Computed values

1. orthorhombic PbInAu4Sb2 (Fmmm, no. 69): PBEsol density of states within about 0.4 eV of the Fermi level 0.432 states/eV per atom
2. hexagonal Sn3Sc10Sb3 (P-62m, no. 189), neutral antisite Sc on the Sn sublattice, 32-atom cell: PBEsol density of states within about 0.4 eV of the Fermi level 0.986 states/eV per atom
3. tetragonal BiAu4Pd3 (I4/mmm, no. 139): r2SCAN+SOC density of states within about 0.4 eV of the Fermi level 0.442 states/eV per atom
4. hexagonal AuMgBa (P-6m2, no. 187): HSE06 density of states within about 0.4 eV of the Fermi level 0.654 states/eV per atom
5. orthorhombic AlZr3S (Cmcm, no. 63), neutral Al self-interstitial, 30-atom cell: r²SCAN density of states within about 0.4 eV of the Fermi level 0.570 states/eV per atom
6. hexagonal Al3CuMg3Ge2 (P-62m, no. 189): optB88-vdW density of states within about 0.4 eV of the Fermi level 0.284 states/eV per atom
7. tetragonal CuPdPtFe (I-4m2, no. 119), Ni replacing Pt, 1 in 8: vdW-DF2 density of states within about 0.4 eV of the Fermi level 0.639 states/eV per atom, spin polarisation near the Fermi level -50.94 %, net spin moment of the cell 29.92 μB, largest spin moment on one atom 3.016 μB
8. tetragonal CuZnO2 (P4/mmm, no. 123): PBEsol density of states within about 0.4 eV of the Fermi level 0.367 states/eV per atom, shear modulus (Hill average) 56.64 GPa, Young's modulus (Hill average) 155.0 GPa, energy of mixing from ZnO and CuO in the Fm-3m structure 1.706 meV/atom, Poisson's ratio (Hill average) 0.368, longitudinal speed of sound in a polycrystal 6.193 km/s
9. Zr3MoRu2Si3 (Cm): optB86b-vdW density of states within about 0.4 eV of the Fermi level 0.394 states/eV per atom
10. trigonal IrGe4 (P3_121, no. 152), In replacing Ge (site 2 of 3), 1 in 24: HSE06 density of states within about 0.4 eV of the Fermi level 0.190 states/eV per atom
11. trigonal TiHf3Se5Te3 (P3m1, no. 156), Sb replacing Se (site 5 of 5), 5% Sb: HSEsol density of states within about 0.4 eV of the Fermi level 0.166 states/eV per atom
12. Cu6ZnGa (P-6m2), Au substituting for Cu (site 1 of 2), 1 in 18: optB86b-vdW density of states within about 0.4 eV of the Fermi level 0.291 states/eV per atom